{"compound": "SrCa2Al", "space_group": "P4mm, tetragonal", "method": "PBEsol", "remark": "without LO-TO splitting", "top optical phonon [cm-1]": 207}
{"compound": "CaZnGe", "space_group": "P-6m2, hexagonal", "method": "PBEsol", "remark": "without LO-TO splitting", "top optical phonon [cm-1]": 243}
{"compound": "Bi3InTe6", "space_group": "Cmc21, orthorhombic", "method": "PBEsol", "remark": "without LO-TO splitting", "top optical phonon [cm-1]": 179}
{"compound": "GaAl3BAs5", "space_group": "Imm2, orthorhombic", "method": "PET-MAD-S 1.6 (machine-learned potential)", "remark": "without LO-TO splitting", "top optical phonon [cm-1]": 573}
{"compound": "VSi2O6", "space_group": "C2/c, monoclinic", "method": "PBEsol", "remark": "without LO-TO splitting", "top optical phonon [cm-1]": 1100}
{"compound": "Ca2In2Bi3", "space_group": "C2/m, monoclinic", "method": "PBEsol", "remark": "without LO-TO splitting", "top optical phonon [cm-1]": 154}
{"compound": "VPtGa", "space_group": "I4mm, tetragonal", "method": "PET-OMat-S (machine-learned potential)", "remark": "without LO-TO splitting", "top optical phonon [cm-1]": 280}
{"compound": "Hf3Ti3Ge2Si", "space_group": "P-62m", "method": "PBEsol", "remark": "without LO-TO splitting", "top optical phonon [cm-1]": 450}
{"compound": "Ga5P2As2Sb", "space_group": "C2, monoclinic", "method": "MACE-MPA-0+D3(BJ) (machine-learned potential)", "remark": "without LO-TO splitting", "top optical phonon [cm-1]": 357}
{"compound": "Nb3Ru4Al", "space_group": "P4/mmm", "method": "PBEsol", "remark": "without LO-TO splitting", "top optical phonon [cm-1]": 358}
{"compound": "Co2CuAl4", "space_group": "I4/mmm", "method": "MACE-MPA-0 (machine-learned potential)", "remark": "without LO-TO splitting", "top optical phonon [cm-1]": 291}
{"compound": "Fe4CoAl2", "space_group": "R-3m, rhombohedral", "method": "EAM (force field)", "remark": "without LO-TO splitting", "top optical phonon [cm-1]": 317}
{"compound": "Zr4ZnGaC2", "space_group": "P-6m2, hexagonal", "method": "PBEsol", "remark": "without LO-TO splitting", "top optical phonon [cm-1]": 574}
{"compound": "TaW3Mo8", "space_group": "Immm, orthorhombic", "method": "EAM (force field)", "remark": "without LO-TO splitting", "top optical phonon [cm-1]": 274}
{"compound": "CrCo2", "space_group": "Cmcm", "method": "PBEsol", "remark": "without LO-TO splitting", "top optical phonon [cm-1]": 319}
{"compound": "Ti4AlSb", "space_group": "C2/m, monoclinic", "method": "MACE-MPA-0 (machine-learned potential)", "remark": "without LO-TO splitting", "top optical phonon [cm-1]": 246}
{"compound": "Sr4HgPb2", "space_group": "R-3m, rhombohedral", "method": "PBEsol", "remark": "without LO-TO splitting", "top optical phonon [cm-1]": 112}
{"compound": "Ni2AgCu5", "space_group": "Pmm2, orthorhombic", "method": "EAM (force field)", "remark": "without LO-TO splitting", "top optical phonon [cm-1]": 276}
{"compound": "Hg2ZnSTe2", "space_group": "P3m1, trigonal", "method": "PET-MAD-S 1.6 (machine-learned potential)", "remark": "without LO-TO splitting", "top optical phonon [cm-1]": 290}
{"compound": "Ta4Ru3Al", "space_group": "P4/mmm", "method": "PBEsol", "remark": "without LO-TO splitting", "top optical phonon [cm-1]": 292}
{"compound": "Mg3Au2Ag2", "space_group": "R-3m, rhombohedral", "method": "PBEsol", "remark": "without LO-TO splitting", "top optical phonon [cm-1]": 260}
{"compound": "ZrPt7Ge2", "space_group": "I4/mmm", "method": "MACE-MPA-0 (machine-learned potential)", "remark": "without LO-TO splitting", "top optical phonon [cm-1]": 239}
{"compound": "CaRhAsF", "space_group": "P4/nmm, tetragonal", "method": "PET-MAD-S 1.6 (machine-learned potential)", "remark": "without LO-TO splitting", "top optical phonon [cm-1]": 307}
{"compound": "PtAg8", "space_group": "I4/mmm, tetragonal", "method": "PET-OMAD-S (machine-learned potential)", "remark": "without LO-TO splitting", "top optical phonon [cm-1]": 166}
{"compound": "PdSnS", "space_group": "P213, cubic", "method": "PBEsol", "remark": "without LO-TO splitting", "top optical phonon [cm-1]": 290}
{"compound": "TaNbMoP3", "space_group": "Cm, monoclinic", "method": "PBEsol", "remark": "without LO-TO splitting", "top optical phonon [cm-1]": 417}
{"compound": "Sr2RhZn", "space_group": "R3m, rhombohedral", "method": "PBEsol", "remark": "without LO-TO splitting", "top optical phonon [cm-1]": 218}
{"compound": "NaBH3", "space_group": "P-1, triclinic", "method": "PET-OMAD-S (machine-learned potential)", "remark": "without LO-TO splitting", "top optical phonon [cm-1]": 2233}
{"compound": "Pt3AuZn4", "space_group": "P4/mmm", "method": "SevenNet-l3i5 (machine-learned potential)", "remark": "without LO-TO splitting", "top optical phonon [cm-1]": 206}
{"compound": "TaNb5Ru6", "space_group": "Immm, orthorhombic", "method": "MACE-MPA-0 (machine-learned potential)", "remark": "without LO-TO splitting", "top optical phonon [cm-1]": 219}
{"compound": "RuCo2GeSi2", "space_group": "P4mm, tetragonal", "method": "r²SCAN", "remark": "doubtful; without LO-TO splitting", "top optical phonon [cm-1]": 430}
{"compound": "Pd4In3Al", "space_group": "P4/mmm, tetragonal", "method": "PBEsol", "remark": "without LO-TO splitting", "top optical phonon [cm-1]": 276}